Calculated properties

| Compound | Case | Functional | Remark | Initial-state In 1s core-level shift (CLS) from the mean In binding energy in the defect-free film [eV] | Initial-state In 1s core-level binding energy shift relative to the same atom in the defect-free structure [eV] |
|---|---|---|---|---|---|
| glassy InGaZnO4 | In atom (bonded to 5 O; 3.09 Å from the defect) at an O vacancy (charge 0; the missing O was bonded to 2 In and 1 Ga; nearest metals In at 1.9 Å, In at 1.9 Å, Ga at 3.0 Å, In at 3.1 Å and Ga at 3.5 Å) | r²SCAN | not checked against measurements; a learned potential made the glass; with the core hole its sign may differ | 0.28 | 0.12 |